We ran PBEsol on the [1-11] step on the (110) surface of wolfram (W) (Im-3m, #229) (unreconstructed, monatomic step, from vicinal (5 4 -1), terrace width 11.6 Å) (remark: the same calculation in r2SCAN+rVV10 missed its lab check) and found that its step energy per repeat unit along the edge is 548 meV and its step energy per unit length is 200.3 meV/Å.